Simulation summary

clean C54-TiSi$_{2}$(001), reaction Hf(NMe2)4 → C8H23HfN4* + H* (by C-H scission; Hf(NMe2)4 = tetrakis(dimethylamido)hafnium) at a full inhibitor layer of butanal (bound by butanal → C4H7O* + H*; 3.8 per nm²), less one molecule per cell,, 1.57 nm² cell, gas at 10 Pa by transition-state theory on optB88-vdW//r2SCAN+rVV10 (remark: not checked against measurements; the inhibitors move aside, over an unknown barrier; the slab has a lower form; with estimated vibrations) => E$_{a}$(from adsorbed state, 250 °C) in the Arrhenius rate law 1.19 eV, log10[k(250 °C)/s⁻¹] for the adsorbed precursor state reacting -3.4, log10 of the probability of reaction per gas-surface collision at 250 °C -10.1
methylated a-SiO$_{2}$ slab modeling SiOCH, bearing 2.8 Si-CH$_{3}$ groups and 1.4 OH groups per nm², reaction C4H7O2* + H2 → nPrCOOH + H* at a full inhibitor layer of butanoic acid (bound by nPrCOOH + OH* → C4H7O2* + H2O; 0.7 per nm²), 1.45 nm² cell, gas at 10 Pa by transition-state theory on rev-vdW-DF2//r2SCAN+rVV10 (remark: r2SCAN+rVV10 missed its lab check on layers' densities and losses; one patch of a glass that a learned potential made; the slab may have a lower form) => E$_{a}$(from adsorbed state, 250 °C) in the Arrhenius rate law 1.49 eV, log10[k(250 °C)/s⁻¹] for the adsorbed precursor state reacting -4.9, log10 k$_{r}$ (reverse reaction, k$_{r}$ in s⁻¹) at 250 °C 4.8, E$_{a}$ for desorption of the gaseous product (Arrhenius, 250 °C) 0.43 eV, log10 of the rate coefficient for desorption of the gaseous product in s⁻¹ at 250 °C 12.6, log10 of the probability of reaction per gas-surface collision at 250 °C -16.8
bare Mo(110), reaction C9H13O3Si* + H2 → SiPh(OMe)3 + H* at a full inhibitor layer of trimethoxy(phenyl)silane (bound by SiPh(OMe)3 → SiC9H13O3* + ½ H2; 1.3 per nm²), 1.54 nm² cell, gas at 10 Pa by transition-state theory on rev-vdW-DF2//r2SCAN+rVV10 (remark: r2SCAN+rVV10 missed its lab check on layers' densities and losses; a barrierless path may exist) => E$_{a}$(from adsorbed state, 250 °C) in the Arrhenius rate law 0.32 eV, log10[k(250 °C)/s⁻¹] for the adsorbed precursor state reacting 9.2, log10 k$_{r}$ (reverse reaction, k$_{r}$ in s⁻¹) at 250 °C 5.6, log10 of the probability of reaction per gas-surface collision at 250 °C -22.6
a-HfO$_{2}$ slab with 6.7 surface OH per nm², reaction O-H* + GaMe3 → O-GaMe2* + CH4 (GaMe3 = trimethylgallium) at a full inhibitor layer of butanethiol (bound by BuSH + OH* → C4H9S* + H2O; 3.3 per nm²), 1.19 nm² cell, gas at 10 Pa by transition-state theory on ωB97M-V//r2SCAN+rVV10 (remark: not checked against measurements; one patch of a glass that a learned potential made; with estimated vibrations) => E$_{a}$(from adsorbed state, 250 °C) in the Arrhenius rate law 1.23 eV, log10[k(250 °C)/s⁻¹] for the adsorbed precursor state reacting 1.3, log10 k$_{r}$ (reverse reaction, k$_{r}$ in s⁻¹) at 250 °C -1.5, E$_{a}$ for desorption of the gaseous product (Arrhenius, 250 °C) 0.15 eV, log10 of the rate coefficient for desorption of the gaseous product in s⁻¹ at 250 °C 11.2, log10 of the probability of reaction per gas-surface collision at 250 °C -9.5
clean (111) surface of copper, reaction Ru(EtCp)2 → C14H17Ru* + H* (by C-H scission; Ru(EtCp)2 = bis(ethylcyclopentadienyl)ruthenium) at a full inhibitor layer of octylphosphonic acid (bound by OctPO3H2 → PC8H18O3* + ½ H2; 5.4 per nm²), less one molecule per cell,, 1.48 nm² cell, gas at 10 Pa by transition-state theory on rev-vdW-DF2//r2SCAN+rVV10 (remark: not checked against measurements; from a constrained structure, not a true saddle; the inhibitors move aside, over an unknown barrier; the reference layer relaxed to a lower form; with estimated vibrations) => E$_{a}$(from adsorbed state, 250 °C) in the Arrhenius rate law 3.69 eV, log10[k(250 °C)/s⁻¹] for the adsorbed precursor state reacting -21.6, log10 of the probability of reaction per gas-surface collision at 250 °C -36.9
bare W(110), reaction CH3S* + H2O → MeSH + OH* at a full inhibitor layer of methanethiol (bound by MeSH → CH3S* + ½ H2; 8.1 per nm²), 1.48 nm² cell, gas at 10 Pa by transition-state theory on optB88-vdW//r2SCAN+rVV10 (remark: r2SCAN+rVV10 missed its lab check on layers' densities and losses; a higher saddle may lie on the way; other bonds change too) => E$_{a}$(from adsorbed state, 250 °C) in the Arrhenius rate law 1.42 eV, log10[k(250 °C)/s⁻¹] for the adsorbed precursor state reacting -2.6, log10 k$_{r}$ (reverse reaction, k$_{r}$ in s⁻¹) at 250 °C 12.4, log10 of the probability of reaction per gas-surface collision at 250 °C -16.0
bare TiN(100), reaction Mo(CO)6 → Mo(CO)5* + CO* at a full inhibitor layer of 1,3-dimethylimidazol-2-ylidene (bound by IMe → C5H7N2* + ½ H2; 3.4 per nm²), 1.78 nm² cell, gas at 10 Pa by transition-state theory on rev-vdW-DF2//r2SCAN+rVV10 (remark: not checked against measurements; an unconfirmed saddle; its electronic state is in doubt; the adsorbed precursor is ionized, so this holds only at about one per cell; with estimated vibrations) => E$_{a}$(from adsorbed state, 250 °C) in the Arrhenius rate law 0.64 eV, log10[k(250 °C)/s⁻¹] for the adsorbed precursor state reacting 4.5, log10 of the forward turnover frequency in s⁻¹ at 250 °C, neglecting the reverse reaction -2.0
OH-terminated a-WO$_{3}$ (4.1 OH/nm²) as a model for tungsten native oxide, reaction O-H* + HfCl4 → O-HfCl3* + HCl at a full inhibitor layer of trimethoxy(propyl)silane (bound by Si(nPr)(OMe)3 + H* → SiC5H13O2* + CH4O; 2.0 per nm²), 1.46 nm² cell, gas at 10 Pa by transition-state theory on r2SCAN+rVV10 (remark: not checked against measurements; a higher saddle may lie on the way; an unconfirmed saddle; one patch of a glass that a learned potential made; with estimated vibrations) => E$_{a}$(from adsorbed state, 250 °C) in the Arrhenius rate law 1.22 eV, log10 of the prefactor of the reaction from the adsorbed state in s⁻¹ at 250 °C 13.1, log10[k(250 °C)/s⁻¹] for the adsorbed precursor state reacting 1.3, log10 k$_{r}$ (reverse reaction, k$_{r}$ in s⁻¹) at 250 °C 4.1, log10 of the probability of reaction per gas-surface collision at 250 °C -7.6
amorphous Si3N4 with 4.3 NH2 and 4.3 NH per nm², reaction [C8H17O3P]H* + Ru(EtCp)2 → [C8H17O3P]Ru(EtCp)* + EtCpH (Ru(EtCp)2 = bis(ethylcyclopentadienyl)ruthenium) at a full inhibitor layer of octylphosphonic acid (bound by OctPO3H2 + NH2* → PC8H18O3* + NH3; 4.3 per nm²), 1.16 nm² cell, gas at 10 Pa by transition-state theory on rev-vdW-DF2//r2SCAN+rVV10 (remark: not checked against measurements; from a constrained structure, not a true saddle; its edge-sharing tetrahedra may be unusually reactive; one patch of a glass that a learned potential made; the slab has a lower form; with estimated vibrations) => E$_{a}$(from adsorbed state, 250 °C) in the Arrhenius rate law 7.82 eV, log10[k(250 °C)/s⁻¹] for the adsorbed precursor state reacting -62.4, log10 of the probability of reaction per gas-surface collision at 250 °C -76.6
hydroxylated m-ZrO$_{2}$(-111) surface (4.5 bridging OH/nm²), reaction O-H* + MoCl5 → O-MoCl4* + HCl at a full inhibitor layer of ethanol (bound by EtOH + OH* → C2H5O* + H2O; 4.5 per nm²), less one molecule per cell,, 1.33 nm² cell, gas at 10 Pa by transition-state theory on r2SCAN+rVV10 (remark: not checked against measurements; with estimated vibrations) => E$_{a}$(from adsorbed state, 400 °C) in the Arrhenius rate law 0.27 eV, log10 of the prefactor of the reaction from the adsorbed state in s⁻¹ at 400 °C 13.6, log10[k(400 °C)/s⁻¹] for the adsorbed precursor state reacting 11.6, log10 k$_{r}$ (reverse reaction, k$_{r}$ in s⁻¹) at 400 °C 8.2, log10 of the probability of reaction per gas-surface collision at 400 °C 0.0
bare Ru(0001), reaction Cu(dmap)2 → C10H23CuN2O2* + H* (by C-H scission; Cu(dmap)2 = bis(1-dimethylamino-2-propoxo)copper), 1.57 nm² cell, gas at 10 Pa by transition-state theory on optB88-vdW//r2SCAN+rVV10 (remark: r2SCAN+rVV10 missed its lab check on sticking probabilities; other bonds change too; the adsorbed molecule has a nearly broken bond) => E$_{a}$(from adsorbed state, 250 °C) in the Arrhenius rate law 0.73 eV, log10[k(250 °C)/s⁻¹] for the adsorbed precursor state reacting 5.5
clean (0001) surface of cobalt, reaction Ru(tmm)(CO)3 → C7H5O3Ru* + H* (by C-H scission; Ru(tmm)(CO)3 = tricarbonyl(trimethylenemethane)ruthenium) at a full inhibitor layer of butylphosphonic acid (bound by BuPO3H2 → PC4H10O3* + ½ H2; 5.4 per nm²), less one molecule per cell,, 1.47 nm² cell, gas at 10 Pa by transition-state theory on optB88-vdW//r2SCAN+rVV10 (remark: not checked against measurements; an unconfirmed saddle; the inhibitors move aside, over an unknown barrier; the top may be a constrained point on the way into the layer; with estimated vibrations) => E$_{a}$(from adsorbed state, 250 °C) in the Arrhenius rate law 2.37 eV, log10[k(250 °C)/s⁻¹] for the adsorbed precursor state reacting -10.6, log10 k$_{r}$ (reverse reaction, k$_{r}$ in s⁻¹) at 250 °C 12.9, log10 of the probability of reaction per gas-surface collision at 250 °C -21.2
OH-terminated wurtzite ZnO(0001) with a bridging hydroxyl density of 5.6 nm⁻², reaction O-H* + HfCl4 → O-HfCl3* + HCl at a full inhibitor layer of butanethiol (bound by BuSH + OH* → C4H9S* + H2O; 5.5 per nm²), less one molecule per cell,, 1.44 nm² cell, gas at 10 Pa by transition-state theory on rev-vdW-DF2//r2SCAN+rVV10 (remark: not checked against measurements; from a constrained structure, not a true saddle; the polar slab has an unscreened field; the top may be a constrained point on the way into the layer; with estimated vibrations) => E$_{a}$(from adsorbed state, 250 °C) in the Arrhenius rate law 0.56 eV, log10[k(250 °C)/s⁻¹] for the adsorbed precursor state reacting 7.7, log10 of the probability of reaction per gas-surface collision at 250 °C -7.1
amorphous MoO3 with 4.1 OH per nm² (a model of molybdenum's native oxide), reaction C4H10O3P* + H2O → BuPO3H2 + OH* at a full inhibitor layer of butylphosphonic acid (bound by BuPO3H2 + OH* → PC4H10O3* + H2O; 3.4 per nm²), 1.46 nm² cell, gas at 10 Pa by transition-state theory on ωB97M-V//r2SCAN+rVV10 (remark: r2SCAN+rVV10 missed its lab check on layers' densities and losses; from a constrained structure, not a true saddle; one patch of a glass that a learned potential made; with estimated vibrations) => E$_{a}$(from adsorbed state, 250 °C) in the Arrhenius rate law 1.46 eV, log10[k(250 °C)/s⁻¹] for the adsorbed precursor state reacting 0.2, log10 of the probability of reaction per gas-surface collision at 250 °C -11.9
a-Al$_{2}$O$_{3}$ slab with 7.2 surface OH per nm², reaction C5H7O2* + H2O → Hacac + OH* at a full inhibitor layer of acetylacetone (enol) (bound by Hacac + OH* → C5H7O2* + H2O; 3.6 per nm²), 1.11 nm² cell, gas at 10 Pa by transition-state theory on r2SCAN+rVV10 (remark: this method missed its lab check on layers' densities and losses; one patch of a glass that a learned potential made; the slab has a lower form; the top comes before the co-reactant splits) => E$_{a}$(from adsorbed state, 250 °C) in the Arrhenius rate law 1.35 eV, log10 of the prefactor of the reaction from the adsorbed state in s⁻¹ at 250 °C 13.4, log10[k(250 °C)/s⁻¹] for the adsorbed precursor state reacting 0.4, log10 k$_{r}$ (reverse reaction, k$_{r}$ in s⁻¹) at 250 °C 11.9, log10 of the probability of reaction per gas-surface collision at 250 °C -8.2